Computed values

formula	system	theory	principal ¹⁴N hyperfine value (smallest in size) [MHz]	principal ¹⁴N hyperfine value (middle in size) [MHz]	principal ¹⁴N hyperfine value (largest in size) [MHz]	core-polarization part of the isotropic ¹⁴N hyperfine coupling [MHz]
Al1 N1	complex of Li replacing Al and Ga replacing Al, charge 0, spin 1, about Cs symmetry, nucleus: N with 3 Al at 1.89 to 1.92 Å and 1 Li at 2.21 Å, with the most spin	HSE06	-7.22	-7.48	45.1	-17.3
Ga1 N1	complex of Sc replacing Ga and Fe replacing Ga, charge 0, spin 5/2, about C1 symmetry, nucleus: N with 3 Ga at 1.94 to 1.95 Å and 1 Fe at 1.97 Å, 1.97 Å from the atom with the most spin, mean of 2 alike	HSE06	3.89	3.99	6.77	-1.46